Computed values

DFT-PBEsol predicts that the (11-20) surface of FeCoPtNi (R3m) (3.9 Å film) has a mean distance to the closest neighbouring atom of 2.375 Å, a height difference between the highest and lowest nuclei in the film of 2.717 Å and a minimum distance between any two atoms of 2.163 Å.

DFT-PBEsol gives a slab model of the (001) surface of PtIr (about 8 Å thick, with Ni for the outermost Ir) a mean distance to the closest neighbouring atom of 2.588 Å, a vertical distance between the top and bottom atoms of 5.590 Å and a substituent–host nearest-neighbor distance in the film of 2.558 Å.

DFT-HSE06 predicts that the (010) facet of CdPb3SeTe3 (Amm2) (13.2 Å film) (remark: doubtful: the cell's symmetry or starting geometry may have kept it from a lower structure) has a mean distance to the closest neighbouring atom of 2.971 Å.

DFT-PBEsol gives the (101) surface of α-TeO2 (P41212) (8.1 Å film) a mean distance to the closest neighbouring atom of 1.906 Å, a height difference between the highest and lowest nuclei in the film of 6.875 Å and a minimum distance between any two atoms of 1.865 Å.

DFT-HSE06 gives the (001) facet of IrPTe (P213) (6.0 Å film) a mean distance to the closest neighbouring atom of 2.363 Å, a height difference between the highest and lowest nuclei in the film of 4.584 Å and a minimum distance between any two atoms of 2.275 Å.

DFT-PBEsol gives a slab model of the (110) surface of AlRu4Ta2Ti (about 9 Å thick, with Ga for the outermost Al) a mean distance to the closest neighbouring atom of 2.584 Å, a vertical distance between the top and bottom atoms of 7.090 Å and a substituent–host nearest-neighbor distance in the film of 2.646 Å.

DFT-HSE06 gives the (010) surface of K2TlBr3 (Immm) (6.5 Å film) a mean distance to the closest neighbouring atom of 3.227 Å, a height difference between the highest and lowest nuclei in the film of 3.415 Å and a minimum distance between any two atoms of 3.191 Å.

DFT-r2SCAN predicts that the (010) surface of Sr3Al2Sn4 (C2/m) (9.1 Å film) has a mean distance to the closest neighbouring atom of 2.932 Å, a height difference between the highest and lowest nuclei in the film of 7.339 Å and a minimum distance between any two atoms of 2.685 Å.

DFT-HSE06 gives the (010) surface of La2WN4 (Fddd) (13.3 Å film) a mean distance to the closest neighbouring atom of 2.018 Å, a height difference between the highest and lowest nuclei in the film of 12.54 Å and a minimum distance between any two atoms of 1.850 Å.

DFT-r2SCAN gives the (110) facet of MoHfSi4 (P4/mmm) (9.1 Å film) a mean distance to the closest neighbouring atom of 2.584 Å, a height difference between the highest and lowest nuclei in the film of 6.991 Å and a minimum distance between any two atoms of 2.501 Å.

DFT-PBEsol gives a slab model of the (101) surface of CuIrRu (about 10 Å thick, with Ni for the outermost Cu) a mean distance to the closest neighbouring atom of 2.529 Å, a vertical distance between the top and bottom atoms of 9.264 Å and a substituent–host nearest-neighbor distance in the film of 2.430 Å.

DFT-r2SCAN predicts that the (001) facet of Ga4La9 (I4/m) (7.6 Å film) has a mean distance to the closest neighbouring atom of 3.105 Å, a height difference between the highest and lowest nuclei in the film of 6.275 Å and a minimum distance between any two atoms of 3.070 Å.